LiTl5Ag4S10 (Pc) by r2SCAN+rVV10 => shear modulus μ 12 GPa, modulus of elasticity in tension 34 GPa
Nb2Fe3Al (P63/mmc) by r2SCAN => shear modulus μ 90 GPa, modulus of elasticity in tension 228 GPa
TlIn(BO3)2 (R-3) by r2SCAN+rVV10 => shear modulus μ 61 GPa, modulus of elasticity in tension 163 GPa
GdGa18B5N24 (P1) by r2SCAN => shear modulus μ 101 GPa, modulus of elasticity in tension 258 GPa